formula & system & method & remark & result \\
\hline
an isolated pair of neutral Be and Ba atoms & lowest electronic state found, relative to the separate atoms & scalar-relativistic LDA & not checked against measurements & potential energy of interaction with the atoms 0.125 Å apart 10137.4 eV; potential energy of interaction with the atoms 0.15 Å apart 7399.9 eV; potential energy of interaction with the atoms 0.2 Å apart 4326.0 eV; potential energy of interaction with the atoms 0.25 Å apart 2702.4 eV; potential energy of interaction with the atoms 0.3 Å apart 1785.3 eV; potential energy of interaction with the atoms 0.35 Å apart 1243.0 eV \\
molybdenum–tantalum neutral-atom pair in isolation & lowest-lying state found, measured from the free-atom dissociation limit & scalar-relativistic r2SCAN & not checked against measurements & potential energy of interaction with the atoms 0.35 Å apart 10260.9 eV; potential energy of interaction with the atoms 0.4 Å apart 7028.2 eV; potential energy of interaction with the atoms 0.45 Å apart 4920.5 eV; potential energy of interaction with the atoms 0.5 Å apart 3458.9 eV; potential energy of interaction with the atoms 0.6 Å apart 1817.8 eV; potential energy of interaction with the atoms 0.7 Å apart 1031.3 eV \\